Computed values

At the r2SCAN on r2SCAN+rVV10 geometries level, reacted SiBr4 (split into BrSi (on Ru) and 3 × Br (on Ru)) on uncovered (0001) face of ruthenium (adsorbed at an areal density of 0.99/nm²) (remark: other products may be lower) shows a work function after adsorption of 4.88 eV.